compound & system & theory & remark & thermochemical threshold at 0 K [eV] \\
\hline
gas-phase dissociative ionization e⁻ + Rh(EtCp) → Rh⁺ + EtCp + 2 e⁻ & - & ωB97M-V//ωB97X-D3(BJ) & not checked against measurements; an atom's spin-orbit lowering may be too small & 10.33 \\
gas-phase dissociative ionization e⁻ + Hf(OMe) → Hf⁺ + OCH3 + 2 e⁻ & - & r2SCAN-D4//ωB97X-D3(BJ) & not checked against measurements; an atom's spin-orbit lowering may be too small & 11.66 \\
the gas-phase dissociative ionization e⁻ + iPr → CMe2⁺ + H + 2 e⁻ & parent molecule: isopropyl radical & PBE0-D3(BJ)//ωB97X-D3(BJ) & not checked against measurements & 11.81 \\
the gas-phase ion-pair formation e⁻ + SeI2 → SeI⁺ + I⁻ + e⁻ & - & B2GP-PLYP-D3(BJ)//ωB97X-D3(BJ) & not checked against measurements & 7.30 \\
gas-phase ion-pair formation e⁻ + Te(OH)(OiPr) → Te(OH)⁻ + OiPr⁺ (rearranged) + e⁻ & - & B2GP-PLYP-D3(BJ)//ωB97X-D3(BJ) & not checked against measurements & 6.34 \\
ion-pair production in the gas phase (e + CrI2 → CrI⁺ + I⁻ + e) & - & PBE0-D3(BJ)//ωB97X-D3(BJ) & not checked against measurements & 7.40 \\
dissociative electron capture by gaseous SbOF2 to give SbF2⁻ and atomic oxygen & - & r2SCAN-D4//ωB97X-D3(BJ) & not checked against measurements & 2.07 \\
dissociative electron capture by gaseous RuF(CO)4 to give Ru(CO)4⁻ and atomic fluorine & - & ωB97M-V//ωB97X-D3(BJ) & not checked against measurements; far from the other functionals & 1.89 \\
gas-phase dissociative ionization e⁻ + InMe(OtBu) → InMe + OtBu⁺ (rearranged) + 2 e⁻ & - & ωB97M-V//ωB97X-D3(BJ) & not checked against measurements & 7.75 \\
gas-phase H⁺ formation via e⁻ + ScH → Sc + H⁺ + 2e⁻ & - & CCSD(T)//ωB97X-D3(BJ) & not checked against measurements; a ground state's spin is unsure & 15.87 \\
I⁺ fragment ion production via e⁻ + SnBrI2 → SnBrI + I⁺ + 2e⁻ in the gas phase & - & PBE0-D3(BJ)//ωB97X-D3(BJ) & not checked against measurements & 11.44 \\
dissociation of an isolated BHFCl molecule into BHCl and F⁻ upon capture of a free electron & - & CCSD(T)//ωB97X-D3(BJ) & not checked against measurements & 3.86 \\